Simulation summary

Within r2SCAN, CaB$_2$O$_3$F$_2$ (P31m) (lattice parameters set to SrB$_2$O$_3$F$_2$ values) is found to have a mean electron effective mass of 0.62 electron masses.

AgScS$_2$ (P3m1) was studied in OFR2, where its mean electron effective mass equals 0.90 electron masses.

ZnTiBr$_6$ (Fm$\bar{3}$m) was studied in TASK, where its mean electron effective mass equals 0.38 electron masses.

Ba$_3$HfTiMnO$_9$ (P3m1) was studied in PBEsol (remark: doubtful), where its mean electron effective mass equals 0.74 electron masses.

Within TPSS, KAu$_2$P (I$\bar{4}$2d) (biaxial ε$_∥$ = -1.5%, (001) plane) (remark: doubtful) is found to have a mean electron effective mass of 0.40 electron masses.

Within HSE06+D3(BJ), C$_{18}$H$_{16}$N$_4$O$_2$ (P$\bar{1}$) (at p = 4 GPa) is found to have a mean electron effective mass of 4.34 electron masses.

Within LAK, CuInC$_4$N$_4$ (P$\bar{4}$3m) is found to have a mean electron effective mass of 2.12 electron masses.

Within optB86b-vdW, InNF (C2/m) (remark: doubtful) is found to have a mean electron effective mass of 1.63 electron masses.